Ge2SiCN4O2 (space group P1) by HSE06@PBE => theoretical bandgap energy 5.25 eV
InAlN₂ (space group Cm, monoclinic), +0.75% (001) biaxial strain by r²SCAN+D3(BJ) => theoretical E_g (direct) 1.611 eV [observed: Al0.5In0.5N (alloy, wurtzite, P63mc): optical gap = 2.56 eV (film, sputtered on sapphire, degenerate n-type 10^20-10^21 cm-3, Burstein-Moss shifted)]
GdN (space group Fm-3m) by PBEsol+D3 => total magnetic moment per atom 3.50 Bohr magnetons per atom [observed: saturation moment per atom = 3.3 μB (0 K)]
Ba4AlFeNb2O12 (space group Amm2), +1.5% uniaxial strain along [010] by vdW-DF-cx => highest spin magnetic moment among all atomic sites 3.899 Bohr magnetons